First-principles data

Calculations on a bilayer with HfNI on top of MoTeSe with r²SCAN+rVV10 with HSE06 band edges yield a conduction band offset of HfNI with respect to MoTeSe of 0.271 eV.